DFT results

r2SCAN shifted to the HSE06 gap run on Ca₂AgRh₃O₈ (R3m, rhombohedral) finished: long-wavelength refractive index = 3.38, optical dielectric constant = 11.4, refractive index at 589 nm = 2.25, birefringence in the long-wavelength limit = 1.257, Δn at 589 nm = 0.929, lowest photon energy with direct absorption coefficient α_dir ≥ 1 μm⁻¹ = 0.85 eV